Cd1 Cl4 Li1 Rb1 (P2_1/m, No. 11) / r2SCAN+rVV10 / calculated band gap E_g 4.18 eV
Ca2 Fe1 Ni1 O6 (C2/m, No. 12) / HSE06 / calculated band gap E_g 0.00 eV
Ir1 Sc2 Zn16 (R3m, No. 160) / r²SCAN / calculated band gap E_g 0.00 eV
K2 O2 Pt1 Rb1 (Pnnm, No. 58) / HSE06 / calculated band gap E_g 1.64 eV
Li2 Se2 Sr1 (P-3m1, No. 164) / HSE06 / calculated band gap E_g 3.83 eV
Ag1 Cu1 Sc1 Se3 (Cmcm, No. 63) / HSE06 / calculated band gap E_g 0.00 eV
barium imide (BaNH) (Cmcm, No. 63) / r²SCAN / calculated band gap E_g 1.68 eV
As1 O3 Tl1 (R-3, No. 148) / HSE06 / calculated band gap E_g 3.05 eV
C21H14ClFO2 (P-1, No. 2) / HSE06 / calculated band gap E_g 3.17 eV
CaAgSb (P63/mmc) / HSE06 / calculated band gap E_g 0.17 eV
Ge1 Li2 Zn1 (F-43m, No. 216) / HSE06 / calculated band gap E_g 0.36 eV
YPdGe3 (Cmmm) / r²SCAN / calculated band gap E_g 0.00 eV